When Sc migration by the vacancy mechanism in MoP (P-6m2) (on Mo's site, paired with a vacancy of Mo) is calculated with PBEsol on r²SCAN geometries (remark: not checked against measurements; a structure wasn't relaxed in its final electronic state), the impurity–vacancy binding energy (positive if attractive) is 0.07 eV. When K migration by the vacancy mechanism in WSi2 (I4/mmm) (on Si's site, paired with a vacancy of Si) is calculated with r2SCAN (remark: not checked against measurements; may not be converged with the cell's size), the impurity–vacancy binding energy (positive if attractive) is 1.15 eV. When Rh diffusion by exchange with a vacancy in cubic titanium mononitride (Fm-3m, no. 225) (replacing nitrogen, with a nitrogen-site vacancy as its partner) is calculated with RPBE on r²SCAN geometries (remark: not checked against measurements), the impurity–vacancy binding energy (positive if attractive) is 0.05 eV. When Ir diffusion by exchange with a vacancy in hexagonal pentatitanium trisilicide (P6_3/mcm, no. 193) (replacing titanium, with a titanium-site vacancy as its partner) is calculated with r2SCAN (remark: not checked against measurements), the impurity–vacancy binding energy (positive if attractive) is 0.30 eV. We ran RPBE on r²SCAN geometries on Ag diffusion by exchange with a vacancy in orthorhombic titanium disilicide (Cmcm, no. 63) (Si-site substitution plus Si vacancy, a < c < b cell convention) (remark: not checked against measurements) and found that its impurity–vacancy binding energy (positive if attractive) is -0.16 eV. We ran optB86b-vdW on r²SCAN geometries on Sn diffusion by exchange with a vacancy in hexagonal tantalum mononitride (P-6m2, no. 187) (replacing nitrogen, with a nitrogen-site vacancy as its partner) (remark: not checked against measurements; may not be converged with the cell's size; a structure wasn't relaxed in its final electronic state) and found that its impurity–vacancy binding energy (positive if attractive) is 0.65 eV. We ran PBEsol on r²SCAN geometries on Pd diffusion by exchange with a vacancy in cubic Al1 Ir1 (Pm-3m, no. 221) (replacing iridium, with an iridium-site vacancy as its partner) (remark: not checked against measurements) and found that its impurity–vacancy binding energy (positive if attractive) is -0.06 eV. We ran optB86b-vdW on r²SCAN geometries on Zr diffusion by exchange with a vacancy in hexagonal tantalum disilicide (P6_222, no. 180) (replacing tantalum, with a tantalum-site vacancy as its partner) (remark: not checked against measurements) and found that its impurity–vacancy binding energy (positive if attractive) is 0.10 eV. We ran r2SCAN on Mn diffusion by exchange with a vacancy in cubic purple gold (Fm-3m, no. 225) (replacing aluminum, with an aluminum-site vacancy as its partner) (remark: not checked against measurements) and found that its impurity–vacancy binding energy (positive if attractive) is 0.05 eV. We ran RPBE on r²SCAN geometries on K diffusion by exchange with a vacancy in hexagonal titanium diboride (P6/mmm, no. 191) (replacing titanium, with a titanium-site vacancy as its partner) (remark: not checked against measurements; may not be converged with the cell's size) and found that its impurity–vacancy binding energy (positive if attractive) is -0.14 eV. We ran RPBE on r²SCAN geometries on Pd diffusion by exchange with a vacancy in cubic Al1 Sc1 (Pm-3m, no. 221) (replacing aluminum, with an aluminum-site vacancy as its partner) (remark: not checked against measurements) and found that its impurity–vacancy binding energy (positive if attractive) is 0.17 eV. We ran r2SCAN on Y diffusion by exchange with a vacancy in cubic tantalum monocarbide (Fm-3m, no. 225) (replacing tantalum, with a tantalum-site vacancy as its partner) (remark: not checked against measurements) and found that its impurity–vacancy binding energy (positive if attractive) is -0.05 eV.